Calculated properties

MS-B86bl run on TaNb2Mo3 (P2/m, monoclinic) finished: calculated band gap Eg = 0.00 eV
PET-OMat-S (machine-learned potential) run on Nb4Co3Ni5 (Amm2, orthorhombic) finished: K0 = 195 GPa
GGA-PBEsol run on AgCu2 (Fd-3m), neutral Cu-on-Ag antisite, 48-atom cell, Cu-rich finished: formation energy = 0.62 eV
MACE-MPA-0 (machine-learned potential) run on Cr2Fe4AlGa (P-4m2, tetragonal) finished: atomic volume = 12.5 Å³/atom